DFT results

formula; symmetry; method; crystallographic density D_x [g/cc]; cohesive energy E_c [eV per atom]
potassium lithium fluoride KLiF₂; #63; r2SCAN meta-GGA; 2.57; 4.08